MACE-MPA-0 (machine-learned potential) predicts that triclinic Pd2NiCo3Fe2 (space group P-1) (remark: doubtful: the cells may differ in a second way, such as a distortion that only some of them made, so their differences needn't come from the stated change) has an energy of mixing from Fe2Co3Ni3 and Fe2Co3Pd3 in the C2/m structure of 20.97 meV/atom.